Computed values

* gas-phase ligand exchange between MoF$_6$ and GeH$_4$ to form MoHF$_5$ and GeH$_3$F: ωB97X-D3(BJ) reaction entropy change ΔS at 298 K and a pressure of 1 bar 37.1 J/(mol K), ΣZPE(products) − ΣZPE(reactants) 5.4 kJ/mol
* Ti on Si's site with added H near the interface of nitrided SiO2 on the polar faces of 4H-SiC, 3.1 Å into the 4H-SiC from interface 1, the Si face, (0001), of 4H-SiC against nitrided SiO2: HISS (remark: one site in one model; its depth differs with its charge; not checked against measurements) defect level (+1/-1) above E$_V$ of 4H-SiC 1.88 eV, defect level (-1/-2) above E$_V$ of 4H-SiC 3.13 eV
* diamond-cubic Ge, (Bi$_{Ge}$–V$_{Ge}$) defect complex, at the measured lattice, charge -2, spin 1/2, about Cs symmetry, nucleus: Ge with 4 Ge at 2.45 to 2.48 Å, 4.26 Å from the atom with the most spin, mean of 2 alike: r2SCAN on HSE06 geometries (remark: probably depends on the cell's size; sensitive to the k-mesh) Voronoi spin population of the atom 0.031 electrons
* β-ZrF$_4$(100) with one added ZrF$_4$ unit, reaction ZrI* + F* + SiI4(g) → ZrI2* + SiFI3(g) at the added Zr atom (originally bonded to 6 F), 1.54 nm² cell: ωB97M-V//r2SCAN+rVV10 (remark: not checked against measurements) energy change on ligand uptake -0.16 eV
* bare rutile GeO$_2$(110) slab, etch step *Ge + *OH + HCl(g) → *Ge-Cl + H2O(g) (HCl turning OH into H2O; once the site has reacted with 1 HCl), 1.07 nm² cell: HSE06-D3(BJ)//r2SCAN+rVV10 (remark: sensitive to the slab's thickness) vacuum-referenced energy of the slab's lowest unoccupied state after reaction and desorption of any volatile product -6.03 eV
* amorphous 4:2:3 indium-gallium-zinc oxide, O vacancy holding one H (charge 0; as H on metal; the missing O was bonded to 1 In, 1 Ga and 2 Zn; nearest metals Zn at 1.8 Å, Ga at 1.9 Å, Zn at 2.1 Å, In at 2.6 Å and Zn at 3.3 Å): LAK on r2SCAN geometries (remark: not checked against measurements; a learned potential made the glass; it may ionize in a larger cell; this form is never the stable one in HSE06) standard deviation of the complete electron paramagnetic resonance line shape from hyperfine coupling to indium, gallium and hydrogen nuclei 106.6 mT, rms EPR linewidth ΔB$_{rms}$ (whole pattern, In, Ga and H hyperfine structure, top-contributing nucleus left out) 35.6 mT, normalized participation ratio of the spin density (~170-atom cell) 0.040
* otherwise H-covered Si(001)-2×1, reaction Si4H10(g) → Si2H5* + Si2H5* (dissociative adsorption) at the two atoms of one dimer (bare Si and bare Si), 2.36 nm² cell: transition-state theory on rev-vdW-DF2//r2SCAN+rVV10 (remark: r2SCAN+rVV10 missed its lab check on barriers; a lower path may exist) log10 of the rate in s⁻¹ per unoccupied site for gas-phase reactant at 1 Torr crossing the barrier at 400 °C 1.1, log10 of the rate in s⁻¹ per unoccupied site for gas-phase reactant at 1 Torr crossing the barrier at 600 °C 0.9, log10 of the rate in s⁻¹ per unoccupied site for gas-phase reactant at 1 Torr crossing the barrier at 800 °C 0.9, log10 of the rate in s⁻¹ per unoccupied site for gas-phase reactant at 1 Torr crossing the barrier at 1000 °C 0.8, log10 of the rate coefficient in s⁻¹ for crossing the barrier out of the adsorbed state at 400 °C 9.2, log10 of the rate coefficient in s⁻¹ for crossing the barrier out of the adsorbed state at 600 °C 10.1
* CH$_3$CH$_2$I* → C$_2$H$_5$* + I* on Ir(111) already carrying 7.8 × 10¹⁴ CO/cm², 1.03 nm² cell: rev-vdW-DF2 (remark: this method missed its lab check on clean surfaces' barriers; the layer rearranges into a higher form than its reference, and a lower one may exist; the barrier may be too high, as the path starts above the reactants' lowest state; further bonds break past the saddle) barrier height from the adsorbed reactant to the transition state 0.81 eV, E$_{TS}$ − E(separately adsorbed products) 1.52 eV
* Pca2_1 ZrO$_2$ (100) slab in vacuum (6 cation layers), polar axis c, 1×2 cell, bare, doped with 1 Y for Zr and 1 interstitial H per 51 Å² cell, dopants in the outermost cation layer: r2SCAN+rVV10 (remark: not checked against measurements; the doped film is only metastable) average effective coordination number (ECN) of yttrium atoms 4.2, mean Y bond distance 2.182 Å, average Bader charge on the yttrium atoms 2.24 e, shortest yttrium–hydrogen distance 3.01 Å, mean change of the bond vectors well away from the dopants 0.01 Å
* intermediate of the gas-phase ligand exchange Ru(EtCp)(dmpd) + AlCl3 → Ru(dmpd)Cl + Al(EtCp)Cl2, singlet, with both the old and the new bonds; dmpd: 2,4-dimethylpentadienyl: ωB97X-D3(BJ) scissile Ru–C bond distance 2.39 Å, Mayer bond index of the Ru-C bond that the reaction cleaves 0.77, scissile Al–Cl bond distance 2.18 Å, Mayer bond index of the Al-Cl bond that the reaction cleaves 0.82, separation of the ruthenium and chlorine atoms between which the reaction forms a bond 2.51 Å, Mayer bond index of the Ru-Cl bond that the reaction creates 0.43
* clean Ru(0001), band of the symmetric Ru-Al stretch of Al bonded to C, O and three Ru (mixed with the skeletal bend at Al bonded to C, O and three Ru; motion of the slab's own bonds; one mode per cell) at the reacting site after the step AlMe2(OiPr) → AlMe(OiPr)* + Me*, 1.0 nm² cell: r2SCAN+rVV10 (remark: such values missed their lab check in r2SCAN+rVV10; the product may have lower forms) harmonic frequency ω 302 cm⁻¹, harmonic wavenumber with deuterium substituted for hydrogen 282 cm⁻¹
* amorphous 2:3:1 indium-gallium-zinc oxide, O atom (bonded to 2 In and 2 Ga; to 1 In and 2 Ga without the defect; 3.99 Å from the defect) at an O vacancy (charge +2; the missing O was bonded to 2 In, 1 Ga and 1 Zn; nearest metals In at 2.0 Å, Zn at 2.0 Å, In at 2.4 Å, Ga at 2.6 Å and Ga at 3.6 Å): LAK on r2SCAN geometries (remark: such values missed their lab check; a learned potential made the glass) ¹⁷O quadrupolar coupling constant C_Q 3.03 MHz